First-principles data

DFT-r2SCAN predicts that In5Ga2Sn4 (space group P2/m) has a lightness in the CIE L*a*b* color space of 95, a redness (a*) of 0.00, a b* (CIELAB color) of 0.00 and a chroma (C*ab) of 0.00.